Q: What does RPBE//rev-vdW-DF2 give for Sc(CH3NC(CH3)NCH2) adsorbed on Sc/Si-terminated ScSi(010) (axes c < a < b) (remark: the same calculation in rev-vdW-DF2 missed its lab check)?
A: The formation energy (against Sc(s), CH4(g), NH3(g) and H2(g)) is 4.86 eV.

Task: estimate the r2SCAN result for migration of the Au interstitial in hafnium dioxide (HfO2) [Pca21] (path: the lowest for long-range travel along one line, charge +3) (remark: not checked against measurements).
Answer: migration barrier 2.02 eV

Task: estimate the transition-state theory on r2SCAN+rVV10 result for the reaction RuCp2 → C10H9Ru* + H* (by C-H scission, with the H going to the surface's N; RuCp2 = bis(cyclopentadienyl)ruthenium) at a full inhibitor layer of aniline (bound by aniline → C6H6N* + ½ H2; 4.5 per nm²), less one molecule per cell, on bare TiN(100) (1.78 nm² cell, gas at 10 Pa) (remark: not checked against measurements; with estimated vibrations).
Answer: log10 of the prefactor of the reaction from the adsorbed state in s⁻¹ (250 °C) 12.8 and log10 of the rate constant of the reaction from the adsorbed state in s⁻¹ (250 °C) -9.6

Task: estimate the ωB97M-V/SMD//B3LYP-D4 result for the oxidation of Si(SiH3)F2-SiH3 (a cluster analogue of silicon) at its Si-Si linkage by H2O2 plus HCl in aqueous media (extra explicit H2O: 3, etchant: 1 M and preassociated, oxidation: multistep) (remark: this method missed its lab check).
Answer: Gibbs energy of the reactant complex relative to the separated reactants (25 °C) 18.1 kJ/mol, Gibbs energy of the intermediate relative to the separated reactants (adduct, 25 °C) 53.6 kJ/mol, Gibbs energy of the second transition state relative to the separated reactants (Si-O forms, Si-Si breaks, O-O breaks and H transfer, 25 °C) 77.0 kJ/mol and Gibbs energy of the product complex relative to the separated reactants (25 °C) -544.2 kJ/mol